Computed values

r2SCAN+rVV10 gives F2 adsorption on OH- and H-covered Si(100)-2×1, one OH and one H per dimer, all OH on the same side of the row (coverage 0.85 per nm², reacted: split into 2 × F (on Si), 1 F-F bond opened) (remark: some Bader basins are ill defined) a Bader net charge of the original adsorbate of -1.76 e.